DFT results

[HSE06] monoclinic HfO₂, (Zr_Hf + Si_Hf) complex, charge -1, spin 1/2, about C1 symmetry, nucleus: O with 3 Hf at 2.07 to 2.13 Å, 2.75 Å from the atom with the most spin: ¹⁷O principal hyperfine coupling constant (smallest in magnitude) = -41.6 MHz, ¹⁷O principal hyperfine coupling constant (middle by magnitude) = -41.8 MHz, largest-magnitude principal value of the ¹⁷O hyperfine tensor = -56.2 MHz, core spin-polarisation contribution to A_iso(¹⁷O) = 3.07 MHz
[HSE06] monoclinic ZrO₂, (Hᵢ + Ca_Zr) complex, charge 0, spin 1/2, about C1 symmetry, nucleus: O with 2 Zr at 2.09 to 2.14 Å, 1 O at 2.30 Å and 1 Ca at 2.50 Å, with the most spin (remark: this charge is never the stable one): ¹⁷O principal hyperfine coupling constant (smallest in magnitude) = 45.8 MHz, ¹⁷O principal hyperfine coupling constant (middle by magnitude) = 47.6 MHz, largest-magnitude principal value of the ¹⁷O hyperfine tensor = -254 MHz, core spin-polarisation contribution to A_iso(¹⁷O) = 86.3 MHz
[HSE06] α-Al₂O₃ in R-3c, no. 167, (Zr_Al + Ge_Al) complex, charge -1, spin 1/2, about C3 symmetry, nucleus: O with 2 Al at 1.78 to 1.79 Å and 1 Zr at 2.02 Å, 2.63 Å from the atom with the most spin, mean of 3 alike: ¹⁷O principal hyperfine coupling constant (smallest in magnitude) = 3.07 MHz, ¹⁷O principal hyperfine coupling constant (middle by magnitude) = 3.36 MHz, largest-magnitude principal value of the ¹⁷O hyperfine tensor = -4.55 MHz, core spin-polarisation contribution to A_iso(¹⁷O) = 1.44 MHz